Simulation summary

compound & symmetry & system & functional & remark & result \\
\hline
lanthanum yttrium oxide & No. 187 & neutral Y antisite on the La site, supercell size: 45 atoms, reference: pure elements & r2SCAN & - & formation energy -0.44 eV \\
intermetallic Co3Ni4Al7 & No. 6 & neutral missing Al atom (site 1 of 7), 28-atom host supercell & LDA & - & density of states within about 0.4 eV of the Fermi level 0.539 states/eV per atom \\
Nb5Ir4Pd & P4/mmm & (110) surface, 8.0 Å film & PBEsol & - & work function 4.41 eV \\
tantalum silicide Ta3Si2 & No. 127 & - & r2SCAN & - & density of states within about 0.4 eV of the Fermi level 0.489 states/eV per atom; shear modulus (Hill average) 125.8 GPa; Young's modulus (Hill average) 318.0 GPa; elastic constant C11 385.0 GPa; elastic constant C12 160.8 GPa; elastic constant C13 151.7 GPa \\
Heusler TiPd2Al & - & (110) slab, thickness t = 19.7 Å & HISS & - & density of states within about 0.2 eV of the Fermi level 0.481 states/eV per atom \\
Hf3Pd2Al7 & C2/m & neutral Hf vacancy (16-fold site), 36-atom cell, from the pure elements & r2SCAN & - & formation energy 3.56 eV \\
In2Ga2BAs5 & No. 8 & neutral In antisite on the As site (site 1 of 5), 50-atom host supercell & r²SCAN+D3(BJ)-ATM & - & calculated widest gap near the Fermi level 0.301 eV; calculated gap between filled and empty levels 0.000 eV \\
HgZnO2 & I-42d & (110) surface, 8.8 Å film & LDA & - & electron affinity 5.26 eV \\
rubidium lithium vanadium bromide Rb2LiVBr6 & No. 164 & neutral interstitial Li, 30-atom host supercell & r2SCAN & doubtful: the cells may be in different spin or electronic states, so their differences needn't come from the stated change & density of states within about 0.4 eV of the Fermi level 0.172 states/eV per atom \\
intermetallic Nb2Rh & No. 140 & (101) slab, thickness t = 4.0 Å & r2SCAN & - & work function 4.12 eV \\
yttrium germanide Y3Ge2 & No. 127 & (100) slab, thickness t = 7.5 Å & HISS & - & calculated band gap 0.00 eV \\
titanium vanadium oxide Ti4VO8 & No. 12 & Co on the Ti site (site 3 of 3), 1 out of 8 & PBEsol & - & density of states within about 0.4 eV of the Fermi level 0.396 states/eV per atom; spin polarisation near the Fermi level -4.41 %; net spin moment of the cell 2.407 μB; largest spin moment on one atom 1.963 μB \\
intermetallic Co2Pd3 & No. 166 & - & r2SCAN & - & density of states within about 0.2 eV of the Fermi level 0.927 states/eV per atom; spin polarisation near the Fermi level -64.60 %; largest spin moment on one atom 2.120 μB \\
intermetallic NiAu7 & No. 225 & Ag on the Au site (next to 10 Au and 2 Ni), 1 out of 28 & HSE06 & - & substitution energy -0.09 eV \\
lanthanum aluminum silicide LaAl3Si & No. 107 & Ge on the Al site (5-fold site), 1 out of 15 & LAK & doubtful: it includes the strain energy of another functional's geometry & substitution energy 0.07 eV \\
Sn5Ge2Si9 & No. 1 & neutral missing Si atom (site 6 of 9), supercell size: 32 atoms, reference: pure elements & HSE06 & doubtful: it includes the strain energy of another functional's geometry & formation energy 2.16 eV \\